Computed values

Calculations on orthorhombic PtF₄(100) surface (space group Fdd2) (11.6 Å film) with DFT (PBEsol) yield a mean NN distance of 1.891 Å, a film thickness (nucleus to nucleus) of 11.72 Å and a smallest interatomic separation of 1.849 Å. With DFT-LDA, we obtain for monoclinic FeCoO₄ (space group P2/m) (remark: doubtful: it includes the strain energy of another functional's geometry) a formation energy from the elements of -1.29 eV atom⁻¹. Calculations on monoclinic HfTiO₄(001) surface (space group P2/c) (10.1 Å film) with SevenNet-0 (machine-learned potential) yield a surface energy σ of 1.06 J/m^2. Calculations on the (010) surface of In2GaPAs2 (space group Imm2) (6.2 Å film) with PBE+D3 yield a CBM depth below vacuum of 4.58 eV. Calculations on the neutral point defect V_O in cristobalite-type BAsO₄ (30-atom cell, from the pure elements) with MACE-MPA-0 (machine-learned potential) yield an E_f of 2.49 eV. With MACE-MPA-0 (machine-learned potential), we obtain for the point defect Y_Sr in tetragonal Sr₂ZnN₂ (space group I4/mmm) (1 in 10) a substitutional energy of -1.36 eV. Calculations on the neutral point defect Se_Mo in trigonal TaMoS₂Se₂ (space group P3m1) (24-atom cell) with PBE+D3(BJ) yield a DOS within ~0.4 eV of E_F of 0.501 states/eV per atom. Calculations on a sheet of Hf2Ta2S4Te3Se with DFT (PBE) yield a calculated electronic band gap of 0.00 eV.